Formula	Symmetry	System	Method	Calculated largest eigenvalue gap in the neighborhood of the Fermi level [eV]	Calculated ε(lowest unoccupied) − ε(highest occupied) [eV]
K2SiP2	Ibam, #72	point defect Cs_K, 1 in every 12 substituted	DFT-r2SCAN	1.527	1.527